Crystal & Symmetry & Case & Theory & Calculated band gap Eg [eV] & measured \\
\hline
MgCoTe4 & P21/c & - & PBE & 0.0 & - \\
In2GaAlN4 & Pc & biaxially strained by +1.6% in the (001) plane, cell otherwise fixed & HSE06@PBE & 1.8 & - \\
Sc2AlGaN4 & P3m1 & -3.6% uniaxial strain parallel to [1-100] & PBEsol & 2.3 & - \\
Co2Ni2Al3 & R-3m & -1.2% isotropic strain within the (0001) plane & PW91 & 0.0 & - \\
ScN & Fm-3m & +1% uniaxial strain parallel to [111] & LDA & 0.0 & unstrained ScN (Fm-3m): band gap 0.9 eV \\
Hf3SnS8 & P-3m1 & - & PBEsol & 0.8 & - \\
In3P2As & P3m1 & -0.75% isotropic strain within the (0001) plane & LDA & 0.2 & - \\
H2Sb2HfO6 & P-3m1 & pressure: 3 GPa & r2SCAN+rVV10 & 3.5 & - \\